We ran PBEsol on PdS in P42/mmc and found that its lowest optical phonon frequency at Γ (imaginary shown as negative) is 110.3 cm^-1. When Ti5NiSnGe in Amm2 is calculated with PET-OMat-S (machine-learned potential), the lowest optical phonon frequency at Γ (imaginary shown as negative) is -28.47 cm^-1. When Hg2NBr in R3m (at 8 GPa) is calculated with PBE+D3(BJ), the lowest optical phonon frequency at Γ (imaginary shown as negative) is 11.69 cm^-1. When Sr2CrCoO6 in P4/mmm is calculated with PET-OMat-S (machine-learned potential), the lowest optical phonon frequency at Γ (imaginary shown as negative) is 107.4 cm^-1. When CdCl2-type nickel chloride (at 1.5 GPa) is calculated with PBE+D3(BJ), the lowest optical phonon frequency at Γ (imaginary shown as negative) is 175.2 cm^-1. We ran GFN1-xTB (tight binding) on Ge3Si in P3m1 (-0.75% biaxial strain in the (0001) plane) and found that its lowest optical phonon frequency at Γ (imaginary shown as negative) is 41.97 cm^-1. We ran r2SCAN+rVV10 on Pb2ZrTiO6 in P4mm (+1.2% biaxial strain in the (001) plane) and found that its lowest optical phonon frequency at Γ (imaginary shown as negative) is -99.72 cm^-1. When CoIrNi2Si4 in Pm is calculated with GFN1-xTB (tight binding), the lowest optical phonon frequency at Γ (imaginary shown as negative) is 93.53 cm^-1. We ran vdW-DF-cx on MoW in Cmme (at 12 GPa) and found that its lowest optical phonon frequency at Γ (imaginary shown as negative) is 108.1 cm^-1. When cubic double perovskite BYNO is calculated with PBE, the lowest optical phonon frequency at Γ (imaginary shown as negative) is -87.78 cm^-1, the average high-frequency dielectric constant is 4.800, the long-wavelength refractive index n∞ averaged over polarisation directions is 2.191 and the refractive index difference ne − no is 0.000. When Cs2I6LiSb in Fm-3m (-1.5% biaxial strain in the (001) plane) is calculated with SevenNet-0 (machine-learned potential), the lowest optical phonon frequency at Γ (imaginary shown as negative) is -71.54 cm^-1. We ran LDA on moschelite (HgI) in I4/mmm and found that its lowest optical phonon frequency at Γ (imaginary shown as negative) is 25.88 cm^-1.